DFT results

Crystal; Space group; System; Theory; Remark; Result
Pt2Mg3Ag3; R-3m; 1 + 1 superlattice; r2SCAN; doubtful: two programs disagree under PBEsol; refractive index at 193 nm 1.052
tetragonal AgAu2InBi2; P-4m2; -; r2SCAN; doubtful: two programs disagree under PBEsol; refractive index at 193 nm 0.946
tetragonal Hf4GaSn; P4/mcc; (1,1) superlattice; LAK; doubtful; refractive index at 193 nm 2.516
orthorhombic Al2Ga2N2PAs; Amm2; (1,1) superlattice; r2SCAN+rVV10; doubtful; refractive index at 193 nm 2.392
MnPtSe2S2; P2/m; 4 + 4 superlattice; rev-vdW-DF2; -; "refractive index at 193 nm 1.543; extinction coefficient at 193 nm 1.382"
tetragonal PtCu3; I4/mmm; -; PBEsol; doubtful: two programs disagree under PBEsol; refractive index at 193 nm 1.314
TaNbZn4Tl2; P4/mmm; 1 + 1 superlattice; revTPSS; -; "refractive index at 193 nm 0.965; extinction coefficient at 193 nm 3.113"